Computed values

KAs4O6Br (P6/mmm), neutral O vacancy, 36-atom cell
functional: r2SCAN meta-GGA
computed max. energy gap near EF: 2.400 eV
computed energy gap between occupied and unoccupied states: 2.400 eV

KCuH₂ (C2/m), neutral H-site vacancy (site 1 of 2), 32-atom cell
functional: DFT-LDA
remark: doubtful
computed max. energy gap near EF: 0.312 eV

1T-platinum disulfide, Nb replacing Pt, 1 in 9
functional: sX-LDA
computed max. energy gap near EF: 0.305 eV
computed energy gap between occupied and unoccupied states: 0.286 eV
total spin magnetic moment of the cell: 0.998 μ_B
maximum local spin moment: 0.704 μ_B
experiment: undoped PtS2 (P-3m1): band gap 0.95 eV (layer-type structure)

MgHg₃Te₄ (Pmn2₁)
functional: r2SCAN meta-GGA
computed max. energy gap near EF: 0.423 eV
computed energy gap between occupied and unoccupied states: 0.423 eV

Mg2MnO3 (Immm)
functional: HSE06 hybrid DFT
computed max. energy gap near EF: 3.817 eV
computed energy gap between occupied and unoccupied states: 3.817 eV
maximum local spin moment: 4.364 μ_B

YSc₃Al₂N₆ (C2/m), neutral Al-on-Sc antisite defect (site 2 of 2), 36-atom cell
functional: SCAN+rVV10
computed max. energy gap near EF: 0.898 eV
computed energy gap between occupied and unoccupied states: 0.898 eV

BaTiN₂ (P4/nmm)
functional: optB88-vdW
computed max. energy gap near EF: 0.713 eV
computed energy gap between occupied and unoccupied states: 0.713 eV

Rb3KAg2Sb2 (Pm), Na substituting for K, 1 in 4
functional: HSE06 hybrid DFT
computed max. energy gap near EF: 1.609 eV
computed energy gap between occupied and unoccupied states: 1.609 eV